1. Sn2Sr2N (#11): r2SCAN+rVV10 bulk modulus B_0 45 GPa
2. Ag2SrSiSe2S2 (#5): DFT-r2SCAN bulk modulus B_0 45 GPa
3. PtVTi2 (#131): DFT-r2SCAN bulk modulus B_0 163 GPa
4. PdNi5Sc6 (#65): DFT-r2SCAN bulk modulus B_0 117 GPa
5. NH4Ti(C2O4)2·2H2O (#181): r2SCAN+U+rVV10 bulk modulus B_0 49 GPa
6. CaLa4Mg2 (R-3m): DFT-r2SCAN bulk modulus B_0 28 GPa
7. Mo3V2Nb (#123): DFT-r2SCAN bulk modulus B_0 232 GPa
8. KAt (#225): r2SCAN+rVV10 bulk modulus B_0 13 GPa
9. V3Fe3NaO12 (#1): r2SCAN+U bulk modulus B_0 91 GPa
10. Sr3Sb4S9 (#33): r2SCAN+rVV10 bulk modulus B_0 37 GPa
11. Hg3SeS2 (#9): r2SCAN+rVV10 bulk modulus B_0 59 GPa
12. Be12Mo (#139): DFT-r2SCAN bulk modulus B_0 144 GPa